When Cs$_{2}$LiFeBr$_{6}$ (Fm$\bar{3}$m, no. 225) is calculated with r²SCAN+U+rVV10, the shortest Fe–Br distance is 2.56 angstrom, the shortest Li–Br distance is 2.75 angstrom and the shortest Cs–Br distance is 3.76 angstrom.
We ran r²SCAN+rVV10 on K$_{2}$TlVTe$_{4}$ (I$\bar{4}$2m, no. 121) and found that its shortest V–Te distance is 2.51 angstrom, its shortest Tl–Te distance is 3.21 angstrom and its shortest K–Te distance is 3.47 angstrom.
We ran r²SCAN+rVV10 on C$_{18}$H$_{17}$NO$_{4}$ (P$\bar{1}$, no. 2) and found that its shortest C–H distance is 1.08 angstrom, its shortest C–O distance is 1.21 angstrom, its C–C nearest-neighbor distance is 1.35 angstrom and its shortest C–N distance is 1.36 angstrom.
We ran DFT (r2SCAN) on NbPd$_{4}$Al$_{5}$ (P4/mmm, no. 123) and found that its shortest Pd–Al distance is 2.62 angstrom and its shortest Nb–Al distance is 2.87 angstrom.
We ran DFT (r2SCAN) on the strontium ruthenium fluoride SrRuF₅ (C2/c, No. 15) and found that its shortest Ru–F distance is 1.95 angstrom and its shortest Sr–F distance is 2.37 angstrom.
When Y4CTe (C2/c) is calculated with DFT (r2SCAN), the shortest Y–C distance is 2.42 angstrom and the shortest Y–Te distance is 3.03 angstrom.
We ran DFT (r2SCAN) on Ti$_{2}$Fe$_{2}$IrPdAl$_{2}$ (P$\bar{4}$m2, no. 115) and found that its shortest Ti–Fe distance is 2.58 angstrom, its shortest Ti–Ir distance is 2.58 angstrom, its shortest Fe–Al distance is 2.60 angstrom and its shortest Pd–Al distance is 2.60 angstrom.
When HgPoCl (C2/m, no. 12) is calculated with r²SCAN+rVV10, the shortest Hg–Cl distance is 2.57 angstrom and the shortest Hg–Po distance is 2.84 angstrom.
We ran DFT (r2SCAN) on YbGeTeO$_{6}$ (P312, no. 149) and found that its shortest Ge–O distance is 1.91 angstrom, its shortest Te–O distance is 1.97 angstrom and its shortest Yb–O distance is 2.36 angstrom.
We ran DFT (r2SCAN) on Ca3MnNi8 (R3m) and found that its Ni–Ni nearest-neighbor distance is 2.41 angstrom, its shortest Ca–Ni distance is 2.80 angstrom and its shortest Mn–Ni distance is 2.80 angstrom.
We ran DFT (r2SCAN) on Fe$_{3}$InGe$_{2}$ (P6/mmm, no. 191) and found that its shortest Fe–Ge distance is 2.49 angstrom and its shortest Fe–In distance is 2.60 angstrom.
We ran r²SCAN+rVV10 on Cs$_{3}$Ca$_{2}$PaS$_{6}$ (C2/m, no. 12) and found that its shortest Pa–S distance is 2.67 angstrom, its shortest Ca–S distance is 2.86 angstrom and its shortest Cs–S distance is 3.43 angstrom.